First-principles data

r2SCAN-D4/SMD//B3LYP-D4 predicts that aqueous-phase rupture of the Si–O linkage in Si(OH)$_{3}$-OGe(OH)$_{3}$, a cluster mimicking the oxide on SiGe, by the HF$_{2}$⁻ anion (3 further explicit waters, etchant at 1 mol/L, associative path) (remark: this method missed its lab check) has a largest free energy barrier at 25 °C measured from the reactants or any preceding minimum of 44.5 kJ mol⁻¹ and a base-10 logarithm of the per-bond Eyring rate in s⁻¹ at 25 °C and an etchant concentration of 1 mol L⁻¹ of 5.0.
PBE0-D3(BJ)/SMD//B3LYP-D4 predicts that the aqueous cleavage of the Si-B bond of Si(OH)3-BH3⁻ (a cluster model of boron-doped silicon) by OH⁻ (3 further explicit waters, etchant at 1 mol/L, dissociative path) (remark: this method missed its lab check; continuum solvation is poor at so high a charge) has a largest free energy barrier at 25 °C measured from the reactants or any preceding minimum of 125.6 kJ mol⁻¹ and a base-10 logarithm of the per-bond Eyring rate in s⁻¹ at 25 °C and an etchant concentration of 1 mol L⁻¹ of -9.2.
PBE0-D3(BJ)/SMD//B3LYP-D4 gives the aqueous cleavage of the Si-N bond of Si(NH2)2(OH)-NHSiH3 (a cluster model of silicon nitride) by acetic acid (3 further explicit waters, etchant at 1 mol/L, an alternative to the lowest path found, associative path) (remark: this method missed its lab check; ωB97M-V's Si-N barriers are far below those from measured etch rates) a largest free energy barrier at 25 °C measured from the reactants or any preceding minimum of 62.2 kJ mol⁻¹.
PBE0-D3(BJ)/SMD//B3LYP-D4 gives Ge–Ge bond cleavage in the SiGe cluster model GeH(SiH$_{3}$)$_{2}$-GeH$_{3}$ by OH⁻ in aqueous solution (3 further explicit waters, etchant at 1 mol/L, direct path with no adduct) (remark: this method missed its lab check; ωB97M-V's barriers for Ge and SiGe are far above those from measured etch rates) a largest free energy barrier at 25 °C measured from the reactants or any preceding minimum of 114.5 kJ mol⁻¹ and a base-10 logarithm of the per-bond Eyring rate in s⁻¹ at 25 °C and an etchant concentration of 1 mol L⁻¹ of -7.3.
LC-ωPBE-D3(BJ)/SMD//B3LYP-D4 predicts that the aqueous cleavage of the Si-O bond of Si(CH3)3-OSi(OH)3 (a cluster model of a silylated oxide or low-k film) by acid hydrolysis with H3O⁺ (3 further explicit waters, etchant at 1 mol/L, direct path with no adduct) (remark: this method missed its lab check; probably too high, as the hydronium must stay beside the bond) has a largest free energy barrier at 25 °C measured from the reactants or any preceding minimum of 99.1 kJ mol⁻¹ and a base-10 logarithm of the per-bond Eyring rate in s⁻¹ at 25 °C and an etchant concentration of 1 mol L⁻¹ of -4.6.
LC-ωPBE-D3(BJ)/SMD//B3LYP-D4 predicts that the aqueous oxidation of the Si-Si bond of Si(GeH3)2(OH)-SiH3 (a cluster model of SiGe) by HO2⁻ (3 further explicit waters, etchant at 1 mol/L, multistep oxidation) (remark: this method missed its lab check) has a largest free energy barrier at 25 °C measured from the reactants or any preceding minimum of 72.6 kJ mol⁻¹ and a base-10 logarithm of the per-bond Eyring rate in s⁻¹ at 25 °C and an etchant concentration of 1 mol L⁻¹ of 0.1.
LC-ωPBE-D3(BJ)/SMD//B3LYP-D4 gives HBr attack on a GeH$_{2}$(OH)-TeGeH$_{3}$ cluster representing GeTe with Ge–Te bond rupture in aqueous medium (3 further explicit waters, etchant at 1 mol/L, its parts already together, direct path with no adduct) (remark: this method missed its lab check; the vibrations don't confirm a saddle) a largest free energy barrier at 25 °C measured from the reactants or any preceding minimum of 62.2 kJ mol⁻¹ and a log10(k$_{Eyring}$/s⁻¹) per bond at 25 °C with 1 mol/L pre-associated etchant of 1.9.
r2SCAN-D4/SMD//B3LYP-D4 gives the aqueous reaction Si(NHSiH$_{3}$)$_{2}$(OH)-NHSiH$_{3}$ + HF$_{2}$⁻ (Si–N scission, SiN_x cluster model) (3 further explicit waters, etchant at 1 mol/L, associative path) (remark: this method missed its lab check; ωB97M-V's Si-N barriers are far below those from measured etch rates) a largest free energy barrier at 25 °C measured from the reactants or any preceding minimum of 47.2 kJ mol⁻¹ and a base-10 logarithm of the per-bond Eyring rate in s⁻¹ at 25 °C and an etchant concentration of 1 mol L⁻¹ of 4.5.
PBE0-D3(BJ)/SMD//B3LYP-D4 gives the aqueous cleavage of the Si-Si bond of Si(OH)3-SiH3 (a cluster model of silicon) by HF (3 further explicit waters, etchant at 1 mol/L, an alternative to the lowest path found, associative path) (remark: this method missed its lab check) a largest free energy barrier at 25 °C measured from the reactants or any preceding minimum of 76.3 kJ mol⁻¹.
PBE0-D3(BJ)/SMD//B3LYP-D4 gives the aqueous cleavage of the Si-C bond of Si(OH)3-CH2CH2SiH3 (a cluster model of SiC or SiCO) by acid hydrolysis with H3O⁺ (3 further explicit waters, etchant at 1 mol/L, an alternative to the lowest path found, direct path with no adduct) (remark: this method missed its lab check; probably too high, as the hydronium must stay beside the bond) a largest free energy barrier at 25 °C measured from the reactants or any preceding minimum of 207.1 kJ mol⁻¹.
r2SCAN-D4/SMD//B3LYP-D4 gives the aqueous cleavage of the Si-O bond of Si(OSi(OH)3)F2-OSi(OH)3 (a cluster model of SiO2) by H3PO4 (3 further explicit waters, etchant at 1 mol/L, associative path) (remark: this method missed its lab check) a largest free energy barrier at 25 °C measured from the reactants or any preceding minimum of 35.4 kJ mol⁻¹ and a base-10 logarithm of the per-bond Eyring rate in s⁻¹ at 25 °C and an etchant concentration of 1 mol L⁻¹ of 6.6.
ωB97M-V/SMD//B3LYP-D4 predicts that Si–O bond cleavage in Si(OH)$_{3}$-OHf(OH)$_{3}$ (hafnium silicate cluster model) by OH⁻ in aqueous solution (3 further explicit waters, etchant at 1 mol/L, an alternative to the lowest path found, associative path) (remark: this method missed its lab check; the metal has fewer neighbors than in many solids, so may react far more easily than its film; the metal may hold too few waters; forms with a further bridge, which can be much lower, were left out) has a largest free energy barrier at 25 °C measured from the reactants or any preceding minimum of 78.9 kJ mol⁻¹.
PBE0-D3(BJ)/SMD//B3LYP-D4 predicts that the OH⁻ pathway for Si–N cleavage of the SiO_xN_y model cluster Si(OSiH$_{3}$)(NH$_{2}$)$_{2}$-NHSiH$_{3}$ in water (3 further explicit waters, etchant at 1 mol/L, associative path) (remark: this method missed its lab check; ωB97M-V's Si-N barriers are far below those from measured etch rates) has a largest free energy barrier at 25 °C measured from the reactants or any preceding minimum of 57.8 kJ mol⁻¹ and a base-10 logarithm of the per-bond Eyring rate in s⁻¹ at 25 °C and an etchant concentration of 1 mol L⁻¹ of 2.7.
r2SCAN-D4/SMD//B3LYP-D4 gives the Si–N bond-breaking reaction between HF and Si(NH$_{2}$)(OH)$_{2}$-NH$_{2}$ (silicon nitride in the cluster approximation) under aqueous conditions (3 further explicit waters, etchant at 1 mol/L, associative path) (remark: this method missed its lab check; ωB97M-V's Si-N barriers are far below those from measured etch rates) a largest free energy barrier at 25 °C measured from the reactants or any preceding minimum of 26.3 kJ mol⁻¹ and a base-10 logarithm of the per-bond Eyring rate in s⁻¹ at 25 °C and an etchant concentration of 1 mol L⁻¹ of 8.2.
PBE0-D3(BJ)/SMD//B3LYP-D4 predicts that the aqueous cleavage of the Si-O bond of Si(CH3)3-OSiH3 (a cluster model of a low-k organosilicate) by HF2⁻ (3 further explicit waters, etchant at 1 mol/L, associative path) (remark: this method missed its lab check) has a largest free energy barrier at 25 °C measured from the reactants or any preceding minimum of 93.8 kJ mol⁻¹ and a base-10 logarithm of the per-bond Eyring rate in s⁻¹ at 25 °C and an etchant concentration of 1 mol L⁻¹ of -3.6.
ωB97M-V/C-PCM//B3LYP-D4 gives rupture of the Sn–O bond of Sn(OH)$_{3}$-OSn(OH)$_{3}$ (a molecular model of SnO$_{2}$) on attack by acetic acid in water (3 further explicit waters, etchant at 1 mol/L, a path on which the metal first binds the new group) (remark: this method missed its lab check; the metal has fewer neighbors than in many solids, so may react far more easily than its film; the metal may hold too few waters; ωB97M-V's barriers on metals are below measured ones; forms with a further bridge, which can be much lower, were left out) a largest free energy barrier at 25 °C measured from the reactants or any preceding minimum of 51.5 kJ mol⁻¹ and a base-10 logarithm of the per-bond Eyring rate in s⁻¹ at 25 °C and an etchant concentration of 1 mol L⁻¹ of 3.8.